{"formula": "EuIn2Si2", "sg": "P4mm, No. 99", "case": "+1.2% strain applied along the [001] axis", "xc": "DFT (PBEsol)", "net moment [μB per atom]": 1.38}
{"formula": "InGa3Se3S", "sg": "P3m1, No. 156", "xc": "MS2", "mean electron mass [electron masses]": 0.18}
{"formula": "IrPt", "sg": "C2/m", "case": "at 8 GPa", "xc": "DFT (PBE)", "density of states within about 0.2 eV of the Fermi level [states/eV per atom]": 1.256, "mean Fermi velocity [10⁵ m/s]": 3.984}
{"formula": "PbBi2SnO6", "sg": "R3, No. 146", "case": "(10-10) biaxial strain, ε = +2%", "xc": "HSE06@PBE", "computed smallest direct gap [eV]": 3.355}
{"formula": "VPdTe2S2", "sg": "P2/m, No. 10", "xc": "r2SCAN+rVV10", "remark": "doubtful: it includes the strain energy of another functional's geometry", "energy of formation [eV per atom]": -0.45}
{"formula": "Co3NiSi4", "sg": "R3", "case": "-3% uniaxial strain along [1-100]", "xc": "GFN1-xTB (tight binding)", "volume [Å³ per atom]": 11.6}
{"formula": "Mg2ZrSiO6", "sg": "R3", "xc": "SevenNet-0 (machine-learned potential)", "volume [Å³ per atom]": 10.4}
{"formula": "Ta2I", "sg": "C2/m, No. 12", "xc": "DFT-LDA", "density of states within about 0.2 eV of the Fermi level [states/eV per atom]": 0.922, "mean Fermi velocity [10⁵ m/s]": 3.538}
{"formula": "YCr2B6", "sg": "Immm, No. 71", "xc": "SevenNet-l3i5 (machine-learned potential)", "bulk modulus [GPa]": 225}
{"formula": "InCu7O4", "sg": "C2/m, No. 12", "case": "+1% strain applied along the [001] axis", "xc": "DFT (PBE)", "lattice constant a [Å]": 6.382, "lattice constant b [Å]": 6.033, "lattice constant c [Å]": 9.310, "density [g/cm³]": 5.859, "mean distance to the nearest neighbour [Å]": 1.910, "shortest distance from In to its first shell of neighbours [Å]": 2.550}
{"formula": "rhodochrosite (manganese(II) carbonate)", "sg": "R-3c, No. 167", "case": "-1% strain applied along the [11-20] axis", "xc": "PBE+U", "computed smallest direct gap [eV]": 4.146}
{"formula": "BaH2", "sg": "Fm-3m", "xc": "HSEsol", "computed smallest direct gap [eV]": 2.810}
{"formula": "ordered Hf0.25Zr0.75S2", "sg": "I-42m, No. 121", "case": "at 1 GPa", "xc": "revPBE", "hole mass (harmonic mean over directions) [m_e]": 0.462}
{"formula": "SiPb", "sg": "I-4m2, No. 119", "xc": "WC", "density of states within about 0.2 eV of the Fermi level [states/eV per atom]": 0.491, "mean Fermi velocity [10⁵ m/s]": 11.36}
{"formula": "Na3SrYSe4", "sg": "P-43m", "xc": "DFT-LDA", "computed smallest direct gap [eV]": 2.299}
{"formula": "L12 NiAu3", "xc": "DFT (PBE)", "remark": "doubtful", "density of states within about 0.2 eV of the Fermi level [states/eV per atom]": 0.607, "mean Fermi velocity [10⁵ m/s]": 5.260}